First-principles data

With harmonic transition-state theory on rev-vdW-DF2, we obtain for NH₃(a) → NH₂(a) + H(a) on Ru(0001) precovered with 1.3 1,5-COD/nm² (1.59 nm² cell, cod: 1,5-cyclooctadiene) (remark: this method missed its lab check on clean surfaces' barriers) a decadic logarithm of the forward rate coefficient in s⁻¹ at 200 °C of 2.3, a decadic logarithm of the forward rate coefficient in s⁻¹ at 300 °C of 4.2, a decadic logarithm of the forward rate coefficient in s⁻¹ at 400 °C of 5.5 and a lg(k_rev/s⁻¹) at 300 °C, site-normalised, unit coverages of 1.7.
Calculations on an O atom (bonded to 1 In and 2 Ga at 1.82 to 2.10 Å) in amorphous 2:1:3 indium-gallium-zinc oxide (quenched, defect-free, sample ID 5) with r²SCAN (remark: such values missed their lab check; a learned potential made the glass) yield a ¹⁷O quadrupole coupling C_Q (eQV_zz/h) of 3.79 MHz and a quadrupole asymmetry parameter η of 0.20.
Calculations on one N atom on free-standing graphene with a 55-77 Stone-Wales defect with r2SCAN+rVV10 (remark: r2SCAN+rVV10 missed the one such barrier measured; bonds of the sheet break open) yield an energy of the membrane-crossing transition state relative to the separated atom and sheet of -1.20 eV, an energy of the penetration transition state referenced to ½ N₂ of 3.57 eV and a penetration TS energy referenced to an adatom on the defect-free sheet of -0.75 eV.
Calculations on an O atom (bonded to 3 In; 3.57 Å from the defect) at an O vacancy with one H 3.5 Å away (charge -1; as H on metal; the missing O was bonded to 3 In and 1 Zn; the metals nearest to the vacant site are In at 1.9 Å, In at 2.2 Å, In at 2.2 Å, In at 2.4 Å and Zn at 2.9 Å) in amorphous 4:2:3 indium-gallium-zinc oxide with r²SCAN (remark: not checked against measurements; a learned potential made the glass; it may ionize in a larger cell; metals trap two of the electrons, and in HSE06 such forms are almost never as stable as charge +1; without the cell's charged background, about 0.2 eV higher per unit of positive charge; with the core hole its sign may differ) yield an initial-state ΔBE(O 1s) vs. the O mean in the defect-free film of -0.61 eV and a ΔEB(O 1s, initial state) with respect to the same site in the defect-free cell of -0.44 eV.
Calculations on an N atom (in C12H31GaN3; bonded to 2 C and Ga) of reacted Ga(NEt2)3 (turned into C12H31GaN3 (with H from the slab, on O)) on α-cristobalite SiO₂(101) surface with 4.9 single silanol groups per nm² (θ = 0.61 nm⁻²) with HSE06 ΔSCF on r2SCAN+rVV10 geometries (remark: its lab check passed, but had no case like this; other products may be lower) yield a N 1s BE (vs. E_vac of the adsorbate-free surface, one-point calibration to experiment) of 403.14 eV.
Calculations on monoclinic (P21/c) Hf0.5Zr0.5O2 with Y on 6.25% of the cation sites and Ta on 6.25% of the cation sites (clamped to the polar phase's (001) plane at -2% biaxial strain, in its own lowest orientation, one quasi-random Hf14Zr14Y2Ta2O64 cell) with GGA-PBEsol (remark: not checked against measurements) yield an energy referenced to the polar Pca21 film of -39.3 meV per formula unit.
With optB86b-vdW, we obtain for a 6-layer stack of WSe2 in AbA BcB AbA CaC AbA BcB stacking (sites lettered from the bottom, anions in capitals) (remark: not checked against measurements) an absolute VBM position (referenced to the vacuum above) of -5.086 eV and a CB edge position vs. top vacuum level of -4.033 eV.
Calculations on an O atom (bonded to 2 Ga; 1.54 Å from the defect) at interstitial H (charge +1; as a hydroxyl; nearest metals Ga at 2.4 Å, Ga at 2.5 Å, In at 2.5 Å, Ga at 2.7 Å and Ga at 3.3 Å) in amorphous In-Ga oxide (In:Ga = 1:5) with HSE06 on r2SCAN geometries (remark: such values missed their lab check; a learned potential made the glass) yield a ¹⁷O quadrupole coupling C_Q (eQV_zz/h) of -5.19 MHz.